Calculated properties

Sb2SeTe2 (space group R3m), sheet, 2 layers by PBE+D3 (remark: doubtful) -> valence band maximum below the vacuum level 5.07 eV